DFT results

Q: What does rev-vdW-DF2 give for the reaction CH3OH* → CH3O* + H* on Rh(111) precovered with 1.9 (EtCp) per nm² (1.57 nm² cell)?
A: The oxygen-hydrogen distance in the activated complex (bond being broken) is 1.52 Å, the imaginary frequency of the transition state (magnitude, rigid slab) is 503 cm⁻¹, the q$_{Bader}$(ads) at the TS is -0.33 e and the zero-point energy contribution to the forward activation barrier is -0.19 eV.